Calculated properties

crystal; system; method; remark; result
the reaction CH3CCHC(CH3)O* → CH3CCHCCH3* + O* on Al/Cu-terminated θ-CuAl2(101); -; optB88-vdW//rev-vdW-DF2; "not checked against measurements; the surface itself rearranges"; ΔE_rxn (species adsorbed separately) -1.11 eV
hydroxylated monoclinic HfO2(-111), with 2.3 terminal OH and 2.3 bridging OH per nm²; "reaction O-Si(OEt)3* + H2O → O-Si(OH)(OEt)2* + EtOH (co-reactant's ligand exchange; following O-H* + Si(OEt)4 → O-Si(OEt)3* + EtOH; the grafted Si is bonded to two O of the surface), 1.31 nm² cell"; r²SCAN+rVV10; "not checked against measurements; other bonds change too"; "overall reaction energy, from separated reactants to separated products 0.31 eV; reaction energy from separated reactants to adsorbed products, before desorption -0.08 eV; desorption energy E_des (gaseous product) 0.38 eV"
step in which adsorbed CH2C(O)CHCO and adsorbed O react to give adsorbed CHC(O)CHCO and adsorbed OH on Rh(100); -; optB88-vdW//rev-vdW-DF2; not checked against measurements; ΔE_rxn (species adsorbed separately) 0.38 eV
the reaction Al(N(CH3)2)3* + CuCl* → Al(N(CH3)2)3Cl* + Cu* on Al/Cu-terminated η2-CuAl(001) (axes b < c < a); -; optB88-vdW//rev-vdW-DF2; this method puts whole depositions too far uphill; ΔE_rxn (species adsorbed separately) -0.10 eV
*CH3CH2I → *C2H5 + *I on Mo(110) predosed with fluorine to 10.7 atoms nm⁻²; 1.12 nm² cell; RPBE//rev-vdW-DF2; "not checked against measurements; the layer rearranges into a higher form than its reference, and a lower one may exist; the layer has a lower arrangement that the search missed"; ΔE_rxn (species adsorbed separately) -1.25 eV
β-Si3N4(0001) bearing 6.0 NH2 groups and 6.0 NH groups per nm²; "reaction N-SiH2(NHtBu)* + NH2 → N-SiH2(NH2)* + NHtBu (ligand's substitution by a radical; following N-H* + SiH2(NHtBu)2 → N-SiH2(NHtBu)* + tBuNH2; the grafted Si is bonded to one NH of the surface), 1.50 nm² cell"; r²SCAN+rVV10; not checked against measurements; "overall reaction energy, from separated reactants to separated products -0.27 eV; reaction energy from separated reactants to adsorbed products, before desorption -0.67 eV; desorption energy E_des (gaseous product) 0.40 eV"
SiH3Cl* dissociation into SiH3* and Cl* on Si-terminated Mo3Si(110) with 7.4 preadsorbed Br atoms per nm²; 1.35 nm² cell; optB88-vdW//rev-vdW-DF2; "not checked against measurements; the layer rearranges into a higher form than its reference, and a lower one may exist; an adsorbed state may be short-lived"; ΔE_rxn (species adsorbed separately) 1.36 eV
bare zinc-blende ZnS(110); "etch step *SH + *SH → *S + H2S(g) (H2S forming from SH and a neighbouring SH; once the site has reacted with 2 HCl), 1.22 nm² cell"; r²SCAN+rVV10; "not checked against measurements; other bonds change too; the initial surface may have a lower form"; ΔEr for forming the adsorbed products, before they desorb 0.53 eV
surface reaction CH2OH_ads → HCHO_ads + H_ads on RuAl(110), Al/Ru termination; -; rev-vdW-DF2; not checked against measurements; ΔE_rxn (species adsorbed separately) -0.93 eV
CH2CNCH(a) → CH2CN(a) + CH(a), CoSi2(110), Co/Si termination; -; RPBE//rev-vdW-DF2; not checked against measurements; ΔE_rxn (species adsorbed separately) -0.16 eV
the reaction CH3CH2OH* → CH3CHOH* + H* on Ir(111) precovered with 2.9 CH2CHCH2 per nm²; 1.03 nm² cell; rev-vdW-DF2; not checked against measurements; ΔE_rxn (species adsorbed separately) -0.24 eV
FSG dielectric (SiOF) with [F] = 7 at.% (Si36F8O68); reaction Si-O + H2S → Si-SH + H-O of one molecule with one Si-O bond, at one 1.61 Å bond picked as typical, with the attacked Si bonded to 4 O, and the leaving O to 2 Si at an angle of 168° to the bond; r²SCAN on r²SCAN+rVV10 geometries; "the same calculation in r2SCAN+rVV10 missed its lab check on reaction energies; the glass is a bond-switching model"; E(product) − E(empty glass) − E(free molecule) 1.31 eV
otherwise H-passivated 3C-SiC(001)-2×1; "reaction SiHCl(g) → SiHCl* (addition to dangling bonds; the Si atom bridges the two sites) at the two atoms of one dimer (bare Si and bare Si), 1.52 nm² cell"; RPBE//r²SCAN+rVV10; not checked against measurements; reaction energy for the lowest-energy site found, from separated reactants to product -2.52 eV
Ge(100)-(2×1), with one H on each dimer atom; "etch step (*Ge)GeH3 + *Ge-H → *Ge + *Ge + GeH4(g) (GeH4 leaving, with a neighbour's H; once the site has reacted with 2 H2), 1.28 nm² cell"; HSE06-D3(BJ)//r²SCAN+rVV10; "not checked against measurements; may include the relief of strain in an etched pit"; energy of reaction to the adsorbed products, before desorption 1.20 eV
Si0.5Ge0.5(100)-2×1 with one H saturating the dangling bond of each dimer atom; "etch step (*Si)SiH3 → *SiH + SiH2(g) (SiH2 leaving; once the site has reacted with 2 H2), at the Si that starts bonded to H at 1.48, H at 1.49, H at 1.49 and Si at 2.35 Å, whose 1.48 Å bond breaks, whose 2.35 Å bond breaks, 1.22 nm² cell"; HSE06-D3(BJ)//r²SCAN+rVV10 with a CCSD(T) cluster correction; "r2SCAN+rVV10 missed its lab check on desorption; may include the relief of strain in an etched pit; one random arrangement of the alloy"; reaction energy for infinitely separated products 2.66 eV
amorphous Nb2O5; reaction Nb-O + HBr → Nb-Br + H-O of one molecule with one Nb-O bond, lowest found in a search over such bonds; r²SCAN on r²SCAN+rVV10 geometries; "the same calculation in r2SCAN+rVV10 missed its lab check on reaction energies; a learned potential made the glass; the search is unsure in glasses with a metal; the attacked bond doesn't fully break"; E(product) − E(empty glass) − E(free molecule) -0.72 eV
clean (11-20)-oriented AlN surface; "reaction GaCl3(g) → GaCl2* + Cl* (dissociative adsorption; GaCl2 goes to the Al atom and Cl to the N atom) at two bonded surface atoms (bare Al and bare N), 1.07 nm² cell"; HSE06-D3(BJ)//r²SCAN+rVV10; "not checked against measurements; other bonds change too"; reaction energy ΔEr with respect to the isolated reactants -1.28 eV
unpassivated GaP(110) surface; "etch step (*F)(*PH)GaF2 → the surface without it + GaF3(g) (GaF3 leaving; once the site has reacted with 3 HF), 1.25 nm² cell"; r²SCAN+rVV10; not checked against measurements; "E_rxn to the isolated products 2.21 eV; desorption energy of the product molecule 2.15 eV"
SiClF3(ads) → SiClF2(ads) + F(ads) on Si-terminated Mo5Si3(110); -; optB88-vdW//rev-vdW-DF2; not checked against measurements; ΔE_rxn (species adsorbed separately) -0.49 eV
the reaction Mo(NH3)I3* → Mo(NH2)I3* + H* on Mo/N-terminated β-Mo2N(001); -; RPBE//rev-vdW-DF2; "this method puts whole depositions too far uphill; close to its periodic image, so may depend on the cell's size; the program warned about an electronic state"; ΔE_rxn (species adsorbed separately) -1.02 eV
the reaction SiH2Cl2* → SiHCl2* + H* on Co/Si-terminated CoSi(100) precovered with 1.9 (EtCp) per nm²; 1.56 nm² cell; rev-vdW-DF2; "not checked against measurements; it may split as it lands"; ΔE_rxn (species adsorbed separately) 0.19 eV
adsorbed NH3 → adsorbed NH2 + adsorbed H on Ru(0001) bearing 3.1 Me-amd ligands per nm²; 1.59 nm² cell, Me-amd: N,N'-dimethylacetamidinate; rev-vdW-DF2; not checked against measurements; ΔE_rxn (species adsorbed separately) -0.46 eV
SiO2(101) surface (α-cristobalite) bearing 4.9 OH/nm² as single silanols; "reaction O-W(NtBu)2(NMe2)* + OH → O-W(NtBu)2(OH)* + NMe2 (ligand's substitution by a radical; following O-H* + W(NtBu)2(NMe2)2 → O-W(NtBu)2(NMe2)* + HNMe2; the grafted W is bonded to one O of the surface), 1.63 nm² cell"; r²SCAN+rVV10; not checked against measurements; "overall reaction energy, from separated reactants to separated products -1.07 eV; reaction energy at the most stable site found, from separated reactants to separated products -1.17 eV; reaction energy from separated reactants to adsorbed products, before desorption -1.75 eV; desorption energy E_des (gaseous product) 0.68 eV"
the reaction Si3H8* + Br* → SiH3SiH2SiH2* + HBr* on Si-terminated hexagonal MoSi2(10-11); -; rev-vdW-DF2; "not checked against measurements; the surface itself rearranges; a bond is so stretched that an adsorbate may be little more than its pieces"; ΔE_rxn (species adsorbed separately) 0.37 eV
AlSb (110) surface, otherwise clean; reaction Cl* + H* → HCl(g) (recombinative desorption) at two bonded surface atoms (Al-Cl and Sb-H), 1.61 nm² cell; HSE06-D3(BJ)//r²SCAN+rVV10; not checked against measurements; "reaction energy ΔEr to the isolated products 1.71 eV; reaction energy, final state = products on the surface before desorption 1.28 eV; desorption energy E_des (gaseous product) 0.43 eV"
amorphous SiO2 containing one OH for every six silicon atoms (simulated as Si36O75H6); reaction Si-O + H2S → Si-SH + H-O of one molecule with one Si-O bond, at one 1.61 Å bond picked for a low transition state, with the attacked Si bonded to 4 O, and the leaving O to 2 Si at an angle of 140° to the bond; r²SCAN+rVV10; "this method missed its lab check on reaction energies; the glass is a bond-switching model"; E(product) − E(empty glass) − E(free molecule) 0.63 eV
clean Au(111) surface; etch step Cl2(g) → Cl (on 2 Au) + Cl (on 3 Au) (Cl2 breaking its Cl-Cl bond), 1.16 nm² cell; rev-vdW-DF2//r²SCAN+rVV10; not checked against measurements; reaction energy referenced to the separated reactants -2.13 eV
Si(110) with a full layer of F, one on each top Si atom; etch step (*Si)(*SiF)2SiF + F(g) → Si-F-Si, with the radical bridging the two atoms whose bond has parted (F• breaking the Si-Si chain bond), 1.25 nm² cell; HSE06-D3(BJ)//r²SCAN+rVV10; "not checked against measurements; a structure isn't fully relaxed"; reaction energy referenced to the separated reactants -2.58 eV
the reaction Ni(acac)* → Ni(CH3C(O)CHC(CH2)O)* + H* on Al-terminated NiAl(100); acac: acetylacetonate; RPBE//rev-vdW-DF2; this method puts whole depositions too far uphill; ΔE_rxn (species adsorbed separately) -0.59 eV
SiF3CH3(ads) → CH3(ads) + SiF3(ads) on ZrSi2(021) (Si termination, axis order c < a < b); -; RPBE//rev-vdW-DF2; not checked against measurements; ΔE_rxn (species adsorbed separately) -0.46 eV
reaction AlCpI* → AlI* + (Cp)* on Al-terminated Ni2Al3(10-11); -; optB88-vdW//rev-vdW-DF2; this method puts whole depositions too far uphill; ΔE_rxn (species adsorbed separately) -0.57 eV
the reaction Ta((CH3)3CN)(N(CH3)2)3(NH2)* → Ta((CH3)3CN)(N(CH3)2)2(NH2)* + N(CH3)2* on N-terminated ε-TaN(10-11); -; optB88-vdW//rev-vdW-DF2; this method puts whole depositions too far uphill; ΔE_rxn (species adsorbed separately) -2.05 eV